First-principles data

Fe₃Ir (R3̄m, rhombohedral)
functional: r2SCAN
DOS within ~0.4 eV of E_F: 0.473 states/eV per atom
spin polarization near E_F: -24.31 %
max. atomic spin moment m_s: 3.006 μ_B

V₁₁Ru (C2/m, monoclinic)
functional: PBEsol
DOS within ~0.4 eV of E_F: 1.322 states/eV per atom

HfMo₂CrN₄ (Pm, monoclinic)
functional: BEEF-vdW
DOS within ~0.4 eV of E_F: 0.364 states/eV per atom
spin polarization near E_F: -1.65 %
max. atomic spin moment m_s: 2.314 μ_B

HfTi₃Ge₂Si₆ (C2, monoclinic), germanium-site arsenic (10-fold site), 1 in 6
functional: r2SCAN+SOC
DOS within ~0.4 eV of E_F: 0.314 states/eV per atom

Zr₂CuAl₅ (Pbam, orthorhombic), zirconium-site tantalum, 1 in 8
functional: r2SCAN+SOC
DOS within ~0.4 eV of E_F: 0.254 states/eV per atom

NbRh2Zn (I4/mmm)
functional: HSE06
DOS within ~0.4 eV of E_F: 0.279 states/eV per atom

YScCu (I4mm, tetragonal), neutral antisite yttrium on the copper sublattice, 27-atom cell
functional: r2SCAN+SOC
DOS within ~0.4 eV of E_F: 1.044 states/eV per atom

V₅Se₄ (I4/m, tetragonal)
functional: r2SCAN-L
DOS within ~0.4 eV of E_F: 0.703 states/eV per atom

AlB2-type ZrB₂ (P6/mmm, hexagonal), zirconium-site lanthanum, 1 in 8
functional: BLYP
DOS within ~0.4 eV of E_F: 0.132 states/eV per atom

HfZr₂NbN₄ (P2/m, monoclinic), nitrogen-site chlorine (next to 2 Hf, 1 Nb and 3 Zr), 1 in 16
functional: HSE06
DOS within ~0.4 eV of E_F: 0.246 states/eV per atom

MgYAl₄ (P3̄m1, trigonal)
functional: HISS+SOC
DOS within ~0.4 eV of E_F: 0.372 states/eV per atom

CaPd₂Ag₄ (I4/mmm, tetragonal), neutral missing palladium atom, 28-atom cell
functional: HSE06
DOS within ~0.4 eV of E_F: 0.261 states/eV per atom

TaMo₂Se₃S₃ (Cm, monoclinic)
functional: r2SCAN+D3(BJ)
DOS within ~0.4 eV of E_F: 0.305 states/eV per atom
ΔE_mix vs. Cm TaMo₂Se₆ and Cm TaMo₂S₆: 2.442 meV/atom

Sr₂Mg₃GaSn₄ (P4̄m2, tetragonal), neutral boron interstitial, 30-atom cell
functional: HSE06
DOS within ~0.4 eV of E_F: 0.234 states/eV per atom

YHfCu₄ (P4/mmm, tetragonal)
functional: r2SCAN
DOS within ~0.4 eV of E_F: 0.363 states/eV per atom

La₂RuNi₃As₄ (C222, orthorhombic), arsenic-site gallium (site 2 of 3), 1 in 12
functional: BEEF-vdW
DOS within ~0.4 eV of E_F: 0.609 states/eV per atom

MgCo (Fd-3m)
functional: LDA
DOS within ~0.4 eV of E_F: 1.105 states/eV per atom
spin polarization near E_F: -37.46 %
max. atomic spin moment m_s: 1.334 μ_B

La₄AsTe₃ (Cmmm, orthorhombic), tellurium-site chlorine (site 2 of 2), 1 in 12
functional: HSE12
DOS within ~0.4 eV of E_F: 0.394 states/eV per atom

VMo₈ (I4/mmm, tetragonal), neutral antisite vanadium on the molybdenum sublattice (next to 8 Mo), 27-atom cell
functional: r2SCAN+SOC
DOS within ~0.4 eV of E_F: 0.565 states/eV per atom

Ti₃Nb₂W₂N₇ (P3m1, trigonal), tungsten-site lead (site 2 of 2), 12.5% Pb
functional: SOGGA
DOS within ~0.4 eV of E_F: 0.404 states/eV per atom

Zr₂Pd₉Cu (P4/mmm, tetragonal), zirconium-site titanium, 1 in 4
functional: vdW-DF2
DOS within ~0.4 eV of E_F: 0.635 states/eV per atom

Ti₃RhIr₈ (P2/m, monoclinic)
functional: LDA
DOS within ~0.4 eV of E_F: 0.754 states/eV per atom

In3As2Sb (P-3m1), neutral Sb-on-As antisite, 24-atom cell
functional: HSE12s
DOS within ~0.4 eV of E_F: 0.423 states/eV per atom

WTi₂VC₄ (R3̄m, rhombohedral), neutral missing carbon atom (next to 3 Ti and 3 V), 32-atom cell
functional: r2SCAN
DOS within ~0.4 eV of E_F: 0.379 states/eV per atom